Formula, Case, Theory, Remark, Ga 1s XPS binding energy shift (initial-state approximation) referenced to the mean of all Ga sites in the defect-free film [eV], Initial-state Ga 1s core-level binding energy shift relative to the same atom in the defect-free structure [eV]
a-InGaZnO4, "Ga atom (bonded to 5 O; 3.36 Å from the defect) at interstitial H (charge -1; as H on metal; nearest metals In at 1.8 Å, In at 1.8 Å, Ga at 2.7 Å, Ga at 3.1 Å and In at 3.2 Å)", r2SCAN, "not checked against measurements; a learned potential made the glass; usually not the lowest form at this charge; without the cell's charged background, about 0.2 eV higher per unit of positive charge; with the core hole its sign may differ", 0.15, -0.01